Computed values

1. KRuF6 [R-3, no. 148]: DFT (PBEsol) net moment 0.4 μB/atom